Calculations on LiCaAl3N4 (I41/a) with r2SCAN yield a calculated Kane energy parameter of the lowest vertical band-to-band transition of 0.00 eV.

With r2SCAN, we obtain for Ba(N₃)Cl (No. 11) (gap: HSE06, wavelength: 589, thickness: 500) a calculated Kane energy parameter of the lowest vertical band-to-band transition of 1.20 eV.

With r2SCAN, we obtain for K₄SeS (No. 123) (gap: G0W0, wavelength: 589, thickness: 500) a calculated Kane energy parameter of the lowest vertical band-to-band transition of 0.20 eV.

With r2SCAN+D4, we obtain for GeSe2 (Pna21) a calculated Kane energy parameter of the lowest vertical band-to-band transition of 0.06 eV and a calculated absorption onset relative to the band gap of 0.33 eV.

Calculations on indium(II) telluride (No. 194) with r2SCAN+rVV10 yield a calculated Kane energy parameter of the lowest vertical band-to-band transition of 2.86 eV.

With r2SCAN, we obtain for LaAgSe₂ (No. 14) (gap: HSE06, wavelength: 589, thickness: 500) a calculated Kane energy parameter of the lowest vertical band-to-band transition of 1.83 eV.

With r2SCAN+rVV10, we obtain for Ba₅Te₄I₆ (No. 85) a calculated Kane energy parameter of the lowest vertical band-to-band transition of 3.20 eV.

With r2SCAN, we obtain for RaTeI (No. 100) (gap: HSE06, wavelength: 589, thickness: 500) a calculated Kane energy parameter of the lowest vertical band-to-band transition of 0.63 eV.

Calculations on Na₄BaAsP (No. 160) with r2SCAN+rVV10 yield a calculated Kane energy parameter of the lowest vertical band-to-band transition of 7.25 eV.

With r2SCAN+rVV10, we obtain for Ba₂HfS₄ (No. 139) a calculated Kane energy parameter of the lowest vertical band-to-band transition of 0.00 eV.

With r2SCAN+rVV10, we obtain for CuI7 (P1) (gap: HSE06, wavelength: 589, thickness: 500) a calculated Kane energy parameter of the lowest vertical band-to-band transition of 0.04 eV.

Calculations on AlSn4Ta3O13 (P1) with r2SCAN yield a calculated Kane energy parameter of the lowest vertical band-to-band transition of 1.31 eV.

Calculations on AcTeBr (No. 59) with r2SCAN yield a calculated Kane energy parameter of the lowest vertical band-to-band transition of 0.00 eV.

Calculations on Na₄BaSb₂ (No. 166) with r2SCAN+rVV10 yield a calculated Kane energy parameter of the lowest vertical band-to-band transition of 3.90 eV and a calculated absorption onset relative to the band gap of 0.07 eV.

With r2SCAN+rVV10, we obtain for InCl3 (C2/m) a calculated Kane energy parameter of the lowest vertical band-to-band transition of 1.37 eV.

With r2SCAN, we obtain for KNaB₁₀C₂ (No. 107) (gap: G0W0, wavelength: 1550, thickness: 500) a calculated Kane energy parameter of the lowest vertical band-to-band transition of 0.00 eV.